Calculated properties

With DFT (PBEsol), we obtain for cubic rubidium chloride [No. 225] (on the lattice of KCl) an ε(0) of 4.3. Experiment gives unstrained RbCl (NaCl structure, Fm-3m) a static permittivity of 4.9 (300 K, 500 Hz to 20 MHz). With MACE-MPA-0 (machine-learned potential), we obtain for monoclinic Sn1 Te4 Y4 [No. 12] (+1.5% biaxial strain in the (100) plane) a ΔE vs. the undeformed cell of 3.096 meV atom⁻¹ and a mean in-plane stress σ_∥ (positive = tensile) of 0.982 GPa. Calculations on tetragonal Ag2 Li1 P1 S4 [No. 121] with PET-OMat-S (machine-learned potential) (remark: without LO-TO splitting) yield an ω_max(Γ) of 479 1/cm. With r2SCAN meta-GGA, we obtain for cubic Li1 Mg1 Pb1 Pt1 [No. 216] an electronic DOS in a window of about ±0.2 eV centered on the Fermi energy of 0.261 states/eV per atom, a Fermi-surface average of v_F of 9.887 10⁵ m/s, a VRH shear modulus G of 30.31 GPa, a Young's modulus E in the Hill approximation of 80.88 GPa, an elastic stiffness coefficient c11 of 98.81 GPa and an elastic stiffness coefficient c12 of 72.53 GPa. With DFT (PBEsol), we obtain for Ti2CoAl [I4/mmm] a formation energy of -0.42 eV atom⁻¹. Calculations on LaAgSeTe [R-3m] with r2SCAN meta-GGA yield a calculated minimum direct energy gap of 1.672 eV. With r2SCAN+D3(BJ), we obtain for BaAu [Pnma] a calculated E_g of 0.00 eV. Calculations on trigonal C4 Mo1 Si2 Ta1 [No. 156] (P3m1 order with 20% unlike pairs) with HSE06 hybrid DFT yield a calculated E_g of 0.00 eV. With r2SCAN meta-GGA, we obtain for NiLi2Mn2O6 [R3] (remark: doubtful) a hole effective mass m_h* harmonically averaged over directions of 4.338 m_e. With HSE06 hybrid DFT, we obtain for Y2InGaAl3Sb7 [Cm] a calculated E_g of 0.28 eV. Calculations on tetragonal Ag3 Ni3 Sn2 [No. 99] (-1.2% biaxial strain in the (001) plane) with r2SCAN meta-GGA yield a lattice strain Δd/d_0 of the (001) planes of 2.509 %. With revTPSS, we obtain for monoclinic O7 Sr1 Ti2 Zr1 [No. 5] (remark: doubtful) a hole effective mass m_h* harmonically averaged over directions of 3.027 m_e.